## clean TiN(100), reaction [C4H9S]* + AlHMe2 → Me* + [C4H9S]AlHMe (AlHMe2 = hydridodimethylaluminium) at a full inhibitor layer of butanethiol (bound by BuSH → C4H9S* + ½ H2; 5.6 per nm²), slab cell with a surface area of 1.78 nm²
r2SCAN+rVV10 results
remark: other bonds change too; the reference layer relaxed to a lower form
Bader partial charge on the reacting Ti atom in the transition-state structure: 1.89 e
Bader partial charge on the reacting S atom in the transition-state structure: -0.68 e
Bader partial charge on the reacting Al atom in the transition-state structure: 2.35 e
Bader partial charge on the reacting C atom in the transition-state structure: -0.73 e